Simulation summary

Ir(111), with a quarter layer of O in fcc hollows (2×2), surface Ir atom (bonded to 9 Ir, and to Cl of the adsorbate; 1.2 Å below the adsorbate-free surface's top heavy atom; one of 2 alike) beside reacted PCl3 (split into Cl2P (on Ir and O) and Cl (on Ir)), coverage 0.98 per nm²; PBEsol ΔSCF on r²SCAN+rVV10 geometries (remark: its lab check passed, but had no case like this; other products may be lower); EB(Ir 4f7/2) (EF = 0, calibrated to one experimental line) 60.46 eV; Ir 4f7/2 binding energy shift relative to the substrate peak -0.35 eV
electron-impact dissociative attachment of GeI4 gas forming GeI3 and I⁻; r²SCAN-D4//ωB97X-D3(BJ) (remark: not checked against measurements); thermochemical threshold at 0 K -0.84 eV